First-principles data

monoclinic Y2GeO5 (yttrium oxyorthogermanate) (space group #15), P on the Ge site (P(Ge)), 1/4 substitution by GGA-PBEsol -> substitution energy E_sub 0.0 eV
NiCu3Al3 (space group R3m), (11-20) surface, 6.7 Å film by r²SCAN -> DOS within ~0.2 eV of EF 0.434 states/eV per atom
ScMnFe4 (space group F-43m), neutral Mn vacancy, 24-atom cell, from the pure elements by r²SCAN -> defect formation enthalpy ΔHf 2.3 eV
monoclinic ZnCd2Te3 (100) surface (space group #5), thickness t = 6.7 Å by r²SCAN+D4 -> electron affinity 3.5 eV